First-principles data

crystal, symmetry, system, theory, remark, result
"La,Ti-codoped polar orthorhombic (Pca2_1) ZrO2 with La on 6.25% and Ti on 3.12% of the cation sites and compensating vacancies on 1.56% of the O sites", -, "zero stress, one Zr29La2TiO63 special quasirandom structure (SQS)", r2SCAN, not checked against measurements, Hill bulk modulus 169 GPa; Hill shear modulus 88 GPa
polar orthorhombic (Pca21) ZrO2 with La on 12.5% of the cation sites and compensating vacancies on 3.12% of the O sites, -, "(001) film at +2% biaxial strain, one quasi-random Zr28La4O62 cell", r2SCAN+rVV10, the polar phase is strongly distorted, mean Bader charge of La 2.16 e; mean Bader charge of Zr 2.68 e; mean Bader charge of O -1.35 e
bond scission of adsorbed AlI2 that gives AlI* and I* on molybdenum (321), -, -, harmonic transition-state theory on r2SCAN+rVV10//rev-vdW-DF2, "the same calculation in rev-vdW-DF2 missed its lab check on barriers; no saddle, as the path falls straight to the products", "log10 of the backward rate constant in s⁻¹ (300 °C, per site at unit coverages) -4.3"
CH2C(C)C* + O* → CHC(C)C* + OH* on Ru(10-15), -, -, r2SCAN+rVV10//rev-vdW-DF2, the same calculation in rev-vdW-DF2 missed its lab check, activation barrier from the separately adsorbed reactants 2.17 eV
gas-phase dissociative electron attachment e⁻ + tmeda → (CH3)2NCH2CH2 + NMe2⁻, -, parent molecule: tetramethylethylenediamine, CCSD(T)//ωB97X-D3(BJ), not checked against measurements, thermochemical threshold energy at 0 K 2.80 eV
amorphous phase of In-Ga-Zn-O with 2:2:1 cation stoichiometry, -, "O atom (bonded to 2 Ga and 1 Zn at 1.78 to 1.98 Å), no defects, quench #5", LAK on r2SCAN geometries, such values missed their lab check; a learned potential made the glass, quadrupole coupling C_Q of ¹⁷O -3.99 MHz
dissociation of gas-phase LuI3⁺ into LuI2⁺ and I, -, -, ωB97M-V//ωB97X-D3(BJ), not checked against measurements, dissociation energy at 0 K 1.33 eV
β-silicon nitride, P6_3/m, "C_i defect, defect charge 0, total spin 1, approximate point group Cs", DD-PBE0 on HSE06 geometries, such values missed their lab check; not corrected for spin contamination; values under 150 MHz may be the supercell's, zero-field splitting D (spin-spin part only) 41963 MHz; size of the zero-field splitting E (spin-spin part only) 108 MHz
adsorbed AlBrCl on Al/Sc-terminated Al3Sc(111), -, -, r2SCAN+rVV10//rev-vdW-DF2, the same calculation in rev-vdW-DF2 missed its lab check, "formation energy (against Al(s), HBr(g), HCl(g) and H2(g)) -3.46 eV"
hydrogen-covered (000-1) surface of 4H-SiC, -, "reaction SiH2Cl2(g) + H* → SiH2Cl* + HCl(g) (exchange with a surface group; the two bonds swap partners) at a surface C atom, A_cell = 0.98 nm²", rev-vdW-DF2//r2SCAN+rVV10, not checked against measurements, "activation barrier (from the adsorbed state) 2.40 eV; transition-state energy (relative to the separated reactants) 2.10 eV; reverse barrier (from the adsorbed products) 1.93 eV; overall barrier (largest rise from any state to a later one, desorption included) 2.40 eV"
bare TiN(100) surface, -, "tricarbonyl(trimethylenemethane)ruthenium adsorbed on a full inhibitor layer of hexafluoroacetylacetone (enol) (bound by Hhfac → C5HO2F6* + ½ H2; 2.8 per nm²), less one molecule per cell,, 1.78 nm² surface unit cell, gas-phase pressure of 10 Pa", transition-state theory on rev-vdW-DF2//r2SCAN+rVV10, not checked against measurements; its electronic state is in doubt; with estimated vibrations, "log10 of the equilibrium fractional coverage by the intact molecule, ignoring reactions (250 °C) -10.5"
dissociation of adsorbed C2H2 into 2 adsorbed CH on Ir(111) at a B precoverage of 23.3 nm⁻², -, slab cell with a surface area of 1.03 nm², rev-vdW-DF2, "not checked against measurements; the surface itself rearranges; the layer rearranges into a higher form than its reference, and a lower one may exist; the layer rearranges into a lower form than its reference; the search may have missed a lower arrangement of the layer", reaction energy (each species adsorbed separately) -1.11 eV
non-crystalline HfO2 with 6.7 surface OH groups per square nanometer, -, "reaction CF3C2H4SH → C3H4F3S* + H* (by S-H scission), in-plane cell area 1.19 nm²", r2SCAN+rVV10, one patch of a glass that a learned potential made; the product is barely a minimum, length of the new H-O bond in the product 1.10 Å; length of the new S-Hf bond in the product 2.70 Å
reaction Cu(CH3C(O)CHC(CH2)O)(acac)* → Cu(acac)* + CH3C(O)CHC(CH2)O* on Al-terminated θ-CuAl2(001), -, acac: acetylacetonate, harmonic transition-state theory on RPBE//rev-vdW-DF2, the surface itself rearranges; a bond is so stretched that an adsorbate may be little more than its pieces, log10 of the forward rate constant in s⁻¹ (200 °C) 7.5; log10 of the forward rate constant in s⁻¹ (300 °C) 8.5; log10 of the forward rate constant in s⁻¹ (400 °C) 9.1
Ag, Fm-3m, Ca on Ag's site at the intrinsic stacking fault on (111), r2SCAN (VASP), not checked against measurements, "segregation energy (on the site nearest the fault plane, negative if bound) -0.028 eV"
GaAs, F-43m, "As on Ga's site at the coherent twin boundary on (111), a rotation twin, charge 0", HSE06 on r2SCAN geometries (VASP), not checked against measurements, "segregation energy (on the site nearest the fault plane, negative if bound) -0.054 eV; segregation energy (on the lowest site near the fault, negative if bound) -0.115 eV"